First-principles data

*BH₂OC(CF₃)(CHC(CF₃)(O)) dissociation to *hfac + *BH₂ on Rh(211), hfac: hexafluoroacetylacetonate by rev-vdW-DF2 -> B-O distance in the transition state (breaking bond) 2.06 Å, magnitude of the transition state's imaginary frequency (rigid slab) 57 cm-1, net Bader charge on the adsorbate in the transition state -0.76 e, zero-point correction to the forward barrier 0.00 eV